DFT results

PET-OMAD-S (machine-learned potential) run on β-Nb2C, -3% strain applied along the [11-20] axis finished: energy relative to the unstrained cell = 9.426 meV/atom, uniaxial stress, positive in tension = -7.303 GPa
DFT (LDA) run on Bi2O2Se (space group I4/mmm), applied [001]–[100] shear of +1.5% finished: energy relative to the unstrained cell = 0.294 meV/atom, shear stress = 0.339 GPa
MACE-MPA-0 (machine-learned potential) run on LaIn2BiSe4 (space group P2/m), -2.4% biaxial strain in the (010) plane finished: energy relative to the unstrained cell = 7.020 meV/atom, mean in-plane stress, positive in tension = -1.537 GPa
PET-MAD-S 1.6+D3(BJ) (machine-learned potential) run on ZrSnS4 (space group P-4m2), -3% uniaxial strain along [001] finished: energy relative to the unstrained cell = 3.338 meV/atom, uniaxial stress, positive in tension = -1.487 GPa
rigid-ion Morse (force field) run on SnGe2SiO8 (space group Cmmm), +1.6% uniaxial strain along [010] finished: energy relative to the unstrained cell = 3.031 meV/atom, uniaxial stress, positive in tension = 6.102 GPa
MACE-MPA-0 (machine-learned potential) run on MgCd2Zn2O5 (space group I-4m2), +1.6% biaxial strain in the (001) plane finished: energy relative to the unstrained cell = 1.665 meV/atom, mean in-plane stress, positive in tension = 1.162 GPa
SOGGA run on Ag5PO4F2 (space group Amm2), +3% strain applied along the [100] axis finished: energy relative to the unstrained cell = 2.077 meV/atom, uniaxial stress, positive in tension = 1.553 GPa
PET-OMAD-S (machine-learned potential) run on TiCu2Ga5 (space group I4/mmm), (001)-plane biaxial strain: +0.5% finished: energy relative to the unstrained cell = 0.249 meV/atom, mean in-plane stress, positive in tension = 0.560 GPa
PET-OMat-S (machine-learned potential) run on CuCr2Se4 (space group Fd-3m), -0.75% uniaxial strain along [111] finished: energy relative to the unstrained cell = 0.187 meV/atom, uniaxial stress, positive in tension = -0.458 GPa
HSE12 run on TaMo15 (space group Pm-3m), (001)-plane biaxial strain: +1% (remark: doubtful) finished: energy relative to the unstrained cell = 5.419 meV/atom
DFT-PBEsol run on HfPtGe (space group Pnma), (010)-plane biaxial strain: +0.5% finished: energy relative to the unstrained cell = 0.767 meV/atom, mean in-plane stress, positive in tension = 1.462 GPa
GFN1-xTB (tight binding) run on fcc Rh, +1% strain applied along the [110] axis finished: energy relative to the unstrained cell = 1.191 meV/atom, uniaxial stress, positive in tension = 2.008 GPa